When the aqueous complexation of [Fe(C2O4)(H2O)4]⁺ by C2O4²⁻ yielding [Fe(C2O4)2(H2O)2]⁻ + 2 H2O (ligand, in any protonation state: oxalate) is calculated with r²SCAN-D4/SMD//B3LYP-D4 with no outer waters (remark: the same calculation in ωB97M-V/SMD missed its lab check; the method's mean absolute error on like measurements is 8.8 log units), the log10 K_assoc at T = 25 °C is 21.0.
When the aqueous equilibrium [Ru(H2O)6]³⁺ + C3H6NO2⁻ ⇌ [Ru(C3H6NO2)(H2O)4]²⁺ + 2 H2O (ligand, in any protonation state: β-alaninate) is calculated with ωB97M-V/SMD//B3LYP-D4 with no outer waters (remark: this method missed its lab check; the method's mean absolute error on like measurements is 8.1 log units), the log10 K_assoc at T = 25 °C is 29.3 and the standard reaction Gibbs energy at 25 °C is -167.0 kJ mol⁻¹.